DFT results

RPBE run on O diffusion along the Σ7 (111) twist grain boundary in fcc Cu (remark: the same calculation in r2SCAN missed its lab check) finished: sum of migration energy along [3-2-1] and any defect formation energy = 0.76 eV, sum of migration energy along [14-5] and any defect formation energy = 0.76 eV, activation energy in the easiest direction minus the bulk value = 0.29 eV, effective boundary activation energy with segregation, Q_gb + E_seg, minus the bulk activation energy (lowest-Q direction) = -0.37 eV